First-principles data

formula, symmetry, theory, direction-averaged hole mass m_h (harmonic mean) [m0]
CaAu2SiSe4, "I222, #23", BLYP, 0.698